DFT results

compound, symmetry, case, method, result
MoZrSe2Te2, -, atomically thin sheet, LDA, ⟨dNN⟩ 2.626 Å; vertical height h between the lowest and highest atoms 3.592 Å; a 3.542 Å; cell length b 6.054 Å; average distance from the Mo site to its 6 nearest neighbors 2.650 Å
ordered Y3Al0.5Ga0.5N4, #12, in the unit cell of Y6ScGaN8, PBE, ⟨dNN⟩ 2.360 Å; average distance from the Al site to its 6 nearest neighbors 2.264 Å
W2GeSiO8, Pmmm, +4.5% shear strain between [001] and [100], PBE, ⟨dNN⟩ 1.891 Å; smallest first-neighbour distance of oxygen 1.830 Å; maximum first-shell bond length around oxygen 2.029 Å
L10 NiFe, #123, +2% biaxial (001) strain at constant perpendicular cell length, PBEsol, ⟨dNN⟩ 2.507 Å; smallest first-neighbour distance of iron 2.507 Å; maximum first-shell bond length around iron 2.523 Å
PdCoSi2, #26, in the unit cell of PtPdSi2, LDA, ⟨dNN⟩ 2.351 Å; average distance from the Co site to its 10 nearest neighbors 2.589 Å
Cr2OSeCl2, #25, in the unit cell of Cr2OSeBr2, rev-vdW-DF2, ⟨dNN⟩ 2.263 Å; average distance from the Cl site to its 2 nearest neighbors 2.385 Å
SnBrI, -, "sheet, on the lattice of PbBrI", PBEsol, ⟨dNN⟩ 3.053 Å; vertical height h between the lowest and highest atoms 3.390 Å; average distance from the Sn site to its 6 nearest neighbors 3.083 Å
V3Te4, #12, in the unit cell of V3Se4, PBEsol, ⟨dNN⟩ 2.497 Å; mean first-shell distance ⟨R⟩ for the Te site 2.553 Å
InNi2, #194, in the unit cell of Cu2In, PBE, ⟨dNN⟩ 2.619 Å; mean first-shell distance ⟨R⟩ for the Ni site 2.838 Å
ilmenite (FeTiO3), -, "+6.75% shear, axes [1-100] and [0001]", PBEsol, ⟨dNN⟩ 1.912 Å; smallest first-neighbour distance of iron 1.997 Å; maximum first-shell bond length around iron 2.267 Å
HgSbSe2S, -, atomically thin sheet, PBEsol, ⟨dNN⟩ 2.458 Å; vertical height h between the lowest and highest atoms 4.967 Å; a 6.587 Å; cell length b 6.634 Å; average distance from the Sb site to its 4 nearest neighbors 2.569 Å
ordered In0.75Al0.25P, #160, +2% biaxial (0001) strain at constant perpendicular cell length, PBEsol, ⟨dNN⟩ 2.504 Å; smallest first-neighbour distance of phosphorus 2.373 Å; maximum first-shell bond length around phosphorus 2.577 Å
Cr2CdSe4, #227, in the unit cell of ZnCr2Se4, PBE, ⟨dNN⟩ 2.510 Å; average distance from the Cd site to its 4 nearest neighbors 2.565 Å
Hf2SrPbO6, #225, in the unit cell of PbSrTi2O6, LDA, ⟨dNN⟩ 2.099 Å; average distance from the Hf site to its 6 nearest neighbors 1.938 Å
ordered Mg0.5Zn0.5Cl2, #10, in the unit cell of CdZnCl4, PBE+D3(BJ), ⟨dNN⟩ 2.514 Å; average distance from the Mg site to its 6 nearest neighbors 2.535 Å
TiOF, #166, +1% biaxial (0001) strain at constant perpendicular cell length, PBEsol, ⟨dNN⟩ 2.091 Å; smallest first-neighbour distance of oxygen 2.015 Å; maximum first-shell bond length around oxygen 2.059 Å
MoW2O9, #65, +3.6% biaxial (001) strain at constant perpendicular cell length, PBEsol, ⟨dNN⟩ 1.929 Å; smallest first-neighbour distance of molybdenum 1.901 Å; maximum first-shell bond length around molybdenum 1.956 Å
ordered TiS0.5TeSe0.5, -, "atomically thin sheet, isotropic in-plane strain of +1%", LDA, ⟨dNN⟩ 2.533 Å; vertical height h between the lowest and highest atoms 3.663 Å; smallest first-neighbour distance of titanium 2.392 Å; maximum first-shell bond length around titanium 2.749 Å
Zn2CdMg3Se6, #156, "+3.38% shear, axes [1-100] and [0001]", PBE, ⟨dNN⟩ 2.545 Å; smallest first-neighbour distance of selenium 2.483 Å; maximum first-shell bond length around selenium 2.671 Å
PbHfSr2O6, #87, in the unit cell of Sr2HfSnO6, PBE, ⟨dNN⟩ 2.158 Å; average distance from the Pb site to its 6 nearest neighbors 2.144 Å
ordered Sn0.1Si0.9, #119, in the unit cell of GeSi9, PBEsol, ⟨dNN⟩ 2.345 Å; average distance from the Sn site to its 4 nearest neighbors 2.498 Å
CdMnSe2, P3m1, on the lattice of CdZnSe2, PBEsol, ⟨dNN⟩ 2.504 Å; average distance from the Mn site to its 4 nearest neighbors 2.489 Å
MoWO5, Amm2, on the lattice of HfWO5, LDA, ⟨dNN⟩ 1.925 Å; average distance from the Mo site to its 6 nearest neighbors 2.002 Å
Pt2Mo-type Ni2V, -, "+2% uniaxial deformation along [100], cell otherwise fixed", r2SCAN, ⟨dNN⟩ 2.502 Å; smallest first-neighbour distance of nickel 2.502 Å; maximum first-shell bond length around nickel 2.553 Å